According to r2SCAN+D3(BJ), C4H5BrClN3 (P-1) (at 0.5 GPa) has a first-shell Br bond distance (max.) of 1.880 Å and a dilatation ΔV/V of -3.434 %.
At the r2SCAN+D3(BJ) level, C10H6Br2AgI4N2 (P-1) (at 2 GPa) shows a first-shell Br bond distance (max.) of 2.631 Å and a dilatation ΔV/V of -11.47 %.
At the hybrid DFT (HSE06) level, Li2ZnBr2I2 (P1) shows a first-shell Br bond distance (max.) of 2.545 Å.
At the DFT (r2SCAN) level, NaGaCl3Br (Cm) (-2.4% uniaxial strain along [010]) shows a first-shell Br bond distance (max.) of 2.329 Å.
According to HSE06+D3, C6H5BrN2 (P-1) (at 2 GPa) has a first-shell Br bond distance (max.) of 2.078 Å and a dilatation ΔV/V of -12.62 %.